First-principles data

formula; case; functional; remark; 0/-1 CTL with respect to the VBM of Si [eV]; distance of the (0/-1) trap level below E_C of Si [eV]; thermodynamic charge-state transition energy (0/-1) measured from the valence band top of amorphous SiO₂ [eV]; separation between the amorphous SiO₂ conduction-band edge and the 0/-1 trap level, E_C − E_t [eV]
Si dangling bond (backed by two Si and one O) near the interface of SiO2 on Si(001) under 1.5% biaxial tension; 0.8 Å into the Si from interface 2; DFT-HSE06; "one site in one model; one charge is only metastable; this method failed its lab check"; 1.23; -0.35; 5.51; 1.96